| crystal | symmetry | system | method | remark | result |
|---|---|---|---|---|---|
| orthorhombic TiMoSi | Pnma, No. 62 | rhenium atom occupying a molybdenum lattice site, substitution level 1/8 | GGA-PBEsol | - | density of states within about 0.4 eV of the Fermi energy 0.567 states/eV per atom |
| monoclinic Co3PtPd2 | C2/m, No. 12 | (100) face, 5.5 Å thick film | HSE12s | - | density of states within about 0.2 eV of the Fermi energy 0.351 states/eV per atom; spin polarisation near the Fermi level -10.23 %; highest spin moment of any atom 2.639 μ_B |
| tetragonal Zr4TaN4 | I4/m, No. 87 | - | r2SCAN+SOC | - | calculated band gap 0.00 eV |
| tetragonal HfRh2Ga | P4/mmm, No. 123 | neutral hafnium vacancy, 32-atom supercell, referenced to the pure elements | HSE | doubtful: it includes the strain energy of another functional's geometry | defect formation enthalpy ΔHf 1.84 eV |